DFT results

## CrIr2Sn [Fm-3m, No. 225]
MACE-MPA-0 (machine-learned potential) results
heat of formation: 0.0 eV/atom

## NaInSbH [P6_3mc, No. 186]
DFT-r2SCAN results
heat of formation: -0.3 eV/atom

## GeSi4C5 [Cm]
DFT-r2SCAN results
heat of formation: -0.2 eV/atom

## LiYbAu2P2 [P-3m1, No. 164]
r²SCAN+rVV10 results
heat of formation: -0.7 eV/atom